crystal  symmetry  theory  result
CoPd₂  I4/mmm, No. 139  r2SCAN  Vzz(Co) -5.16 ×10²¹ V/m²; electric field gradient asymmetry η at the cobalt nucleus 0.00; magnitude of the Co quadrupole coupling constant 52.4 MHz; highest-frequency Co NQR line 11.2 MHz; Vzz(Pd) 2.80 ×10²¹ V/m²; electric field gradient asymmetry η at the palladium nucleus 0.00
CdSnSbAs  Cc  r²SCAN+rVV10  Vzz(Cd) 2.78 ×10²¹ V/m²; electric field gradient asymmetry η at the cadmium nucleus 0.68; Vzz(Sn) -0.98 ×10²¹ V/m²; electric field gradient asymmetry η at the tin nucleus 0.84; Vzz(Sb) -24.9 ×10²¹ V/m²; electric field gradient asymmetry η at the antimony nucleus 0.66
Ba₃In₂  P4₃2₁2, No. 96  r2SCAN  Vzz(In) 4.77 ×10²¹ V/m²; electric field gradient asymmetry η at the indium nucleus 0.88; magnitude of the In quadrupole coupling constant 89.0 MHz; highest-frequency In NQR line 13.9 MHz
YAu2ZnGa  I-4m2  r2SCAN  Vzz(Y) 7.73 ×10²¹ V/m²; electric field gradient asymmetry η at the yttrium nucleus 0.00; Vzz(Zn) -3.32 ×10²¹ V/m²; electric field gradient asymmetry η at the zinc nucleus 0.00; magnitude of the Zn quadrupole coupling constant 9.79 MHz; highest-frequency Zn NQR line 2.94 MHz
Tl3BiSc2Se6  C2/m  r²SCAN+rVV10  Vzz(Bi) -8.02 ×10²¹ V/m²; electric field gradient asymmetry η at the bismuth nucleus 0.24; magnitude of the Bi quadrupole coupling constant 81.8 MHz; highest-frequency Bi NQR line 13.6 MHz; Vzz(Sc) 0.198 ×10²¹ V/m²; electric field gradient asymmetry η at the scandium nucleus 0.46
YCoGe₂  Immm, No. 71  r2SCAN  Vzz(Co) -3.71 ×10²¹ V/m²; electric field gradient asymmetry η at the cobalt nucleus 0.59; magnitude of the Co quadrupole coupling constant 37.7 MHz; highest-frequency Co NQR line 7.77 MHz
FrAlH₂  Cmcm, No. 63  r2SCAN  Vzz(H) 0.80 ×10²¹ V/m²; electric field gradient asymmetry η at the hydrogen nucleus 0.03; magnitude of the H quadrupole coupling constant 0.055 MHz; highest-frequency H NQR line 0.042 MHz
Sc₂ZrRh₅Si₂  P4/mbm, No. 127  r2SCAN  Vzz(Sc) -1.14 ×10²¹ V/m²; electric field gradient asymmetry η at the scandium nucleus 0.87; magnitude of the Sc quadrupole coupling constant 6.05 MHz; highest-frequency Sc NQR line 1.19 MHz; Vzz(Zr) -1.27 ×10²¹ V/m²; electric field gradient asymmetry η at the zirconium nucleus 0.00
Ti₂PdAu  P4/mmm, No. 123  r2SCAN  Vzz(Ti) 1.16 ×10²¹ V/m²; electric field gradient asymmetry η at the titanium nucleus 0.27; magnitude of the Ti quadrupole coupling constant 6.91 MHz; highest-frequency Ti NQR line 1.47 MHz; Vzz(Pd) -4.15 ×10²¹ V/m²; electric field gradient asymmetry η at the palladium nucleus 0.00
La₃Co₁₃B₂  P6/mmm, No. 191  r2SCAN  Vzz(B) -0.33 ×10²¹ V/m²; electric field gradient asymmetry η at the boron nucleus 0.00; magnitude of the B quadrupole coupling constant 0.321 MHz; highest-frequency B NQR line 0.160 MHz
Zn₂CoF₆  R3, No. 146  r²SCAN+U  Vzz(Co) 9.37 ×10²¹ V/m²; electric field gradient asymmetry η at the cobalt nucleus 0.00; magnitude of the Co quadrupole coupling constant 95.2 MHz; highest-frequency Co NQR line 20.4 MHz
Mg4PdAu3  R-3m  r2SCAN  Vzz(Pd) -0.37 ×10²¹ V/m²; electric field gradient asymmetry η at the palladium nucleus 0.00; magnitude of the Pd quadrupole coupling constant 5.87 MHz; highest-frequency Pd NQR line 1.76 MHz
BaPbMnSe₃  Cmcm, No. 63  r²SCAN+rVV10  Vzz(Mn) -2.29 ×10²¹ V/m²; electric field gradient asymmetry η at the manganese nucleus 0.86; magnitude of the Mn quadrupole coupling constant 18.3 MHz; highest-frequency Mn NQR line 4.95 MHz
Fe₂CoAl₂B₂  Cmmm, No. 65  r2SCAN  Vzz(Al) -0.27 ×10²¹ V/m²; electric field gradient asymmetry η at the aluminum nucleus 0.18; magnitude of the Al quadrupole coupling constant 0.951 MHz; highest-frequency Al NQR line 0.284 MHz; Vzz(B) -0.37 ×10²¹ V/m²; electric field gradient asymmetry η at the boron nucleus 0.49
BaRhPdIn₂  P4/nmm, No. 129  r2SCAN  Vzz(Pd) 8.11 ×10²¹ V/m²; electric field gradient asymmetry η at the palladium nucleus 0.00; magnitude of the Pd quadrupole coupling constant 129 MHz; highest-frequency Pd NQR line 38.8 MHz
BaSr₄Al₅Sn  P6̄m2, No. 187  r2SCAN  Vzz(Ba) -4.11 ×10²¹ V/m²; electric field gradient asymmetry η at the barium nucleus 0.00; magnitude of the Ba quadrupole coupling constant 23.5 MHz; highest-frequency Ba NQR line 11.7 MHz; Vzz(Sn) 5.54 ×10²¹ V/m²; electric field gradient asymmetry η at the tin nucleus 0.00